crystal  space group  functional  result
Br6LiPtRb  P312  HSE06  calculated band gap E_g 2.80 eV
GeLa4Se2Si  Imma  r²SCAN+rVV10  normalized first moment of the occupied Ge 4p projected density of states about E_F -0.80 eV; Si 3p orbital occupancy per atom 3.1; normalized first moment of the occupied Si 3p projected density of states about E_F -0.80 eV; Se 4p orbital occupancy per atom 4.6; normalized first moment of the occupied Se 4p projected density of states about E_F -3.42 eV
Cu2GaZn  Fm-3m  r2SCAN  mean Bader charge on copper atoms -0.18 e; mean Bader charge on zinc atoms 0.24 e; mean Bader charge on gallium atoms 0.12 e
Ce2KSe6Tl3  C2/m  r²SCAN+rVV10  principal component of the electric field gradient at the potassium site 1.83 ×10²¹ V/m²; K quadrupolar asymmetry parameter η_Q 0.69; unsigned quadrupole coupling constant (QCC) of K 2.67 MHz; highest pure quadrupole resonance frequency of potassium 1.44 MHz
Bi2Pd6Sn  I4mm  r2SCAN  unscreened Drude plasma energy 3.49 eV; minimum principal-axis bare plasma energy ħω_p,min 2.75 eV; −ε_1/ε_2 at 633 nm 0.52; absorptance averaged over the solar spectrum in the opaque limit 33 %; visible light transmittance of a 10 nm film 23 %; spectral width of the indefinite-permittivity range 0.00 eV
Ho3TaO7  C2221  r2SCAN  stiffness coefficient c44 109 GPa; stiffness coefficient c55 102 GPa; stiffness coefficient c66 80.6 GPa
alpha-Mn-type Re24Zr5  -  r2SCAN  reflectivity (450 nm) 58 %; reflectivity (550 nm) 61 %; reflectivity (633 nm) 61 %; reflectivity (650 nm) 61 %
Mg23SbY6  Fm-3m  r2SCAN  bulk modulus K 45 GPa
Mn2PrSi2  I4/mmm  r2SCAN  net magnetic moment excluding 4f moments 0.00 μB per formula unit
Y5CoRh4  P4/mmm  r2SCAN  principal component of the electric field gradient at the cobalt site 1.59 ×10²¹ V/m²; Co quadrupolar asymmetry parameter η_Q 0.00; unsigned quadrupole coupling constant (QCC) of Co 16.2 MHz; highest pure quadrupole resonance frequency of cobalt 3.46 MHz
Sn3Sr3Zn2  Cmcm  r2SCAN  mean Bader charge on strontium atoms 1.33 e; mean Bader charge on zinc atoms -0.29 e; mean Bader charge on tin atoms -1.14 e
AcGeRbSe4  P2_1/m  r²SCAN+rVV10  principal component of the electric field gradient at the rubidium site 2.24 ×10²¹ V/m²; Rb quadrupolar asymmetry parameter η_Q 0.77; unsigned quadrupole coupling constant (QCC) of Rb 7.23 MHz; highest pure quadrupole resonance frequency of rubidium 3.96 MHz; principal component of the electric field gradient at the actinium site -17.7 ×10²¹ V/m²; Ac quadrupolar asymmetry parameter η_Q 0.75